First-principles data

| compound | symmetry | method | result |
|---|---|---|---|
| tetragonal V₅IrPt₄ | #123 | DFT-r2SCAN | modulus of rigidity 136 GPa; tensile modulus 341 GPa; Poisson's ratio σ 0.25; density 14.4 g cm⁻³; bulk modulus 230 GPa; A^U 0.79 |
| La3CSe2 | Fddd | r²SCAN+rVV10 | bare plasma frequency ω_pl 2.86 eV; Fermi-surface rms average of v_F 5.11 ×10⁵ m/s; figure of merit ρ_0λ 32.0 ×10⁻¹⁶ Ω m²; smallest principal plasma frequency 2.55 eV; maximum plasma frequency 3.03 eV; figure of merit ρλ along the optimal transport axis 28.6 ×10⁻¹⁶ Ω m² |
| Sn(PO4)F | Pnma | DFT-r2SCAN | hole mass along the b-axis 1.9 m₀; c-axis hole mass m_h,c 17 m₀; m_h* along a 25 m₀ |
| monoclinic La₆N₃SeS₂ | #12 | DFT-r2SCAN | perceptual lightness L* 37; a* 1; yellowness (b*) -25; C* (CIELAB color) 25 |
| tetragonal AgInGeO₄ | #82 | DFT-r2SCAN | modulus of rigidity 12.9 GPa; tensile modulus 36.2 GPa; Poisson's ratio σ 0.40; density 5.20 g cm⁻³; bulk modulus 56.8 GPa; A^U 1.2 |
| orthorhombic BaMgAl | #62 | DFT-r2SCAN | perceptual lightness L* 78; a* 1; yellowness (b*) -4; C* (CIELAB color) 4 |
| cubic Mg₆RuO₈ | #225 | DFT-r2SCAN | dE_g/dP -6.0 meV/GPa; calculated derivative of the band gap with respect to ln V 0.87 eV; calculated dE_g^dir/d ln V 0.81 eV; d ln μ/d ln V of the magnetic moment μ 0.08; bulk modulus 146 GPa |
| PbCl2-type BaF₂ | - | DFT-r2SCAN | hole mass along the b-axis 4.9 m₀; c-axis hole mass m_h,c 5.5 m₀; m_h* along a 7.2 m₀ |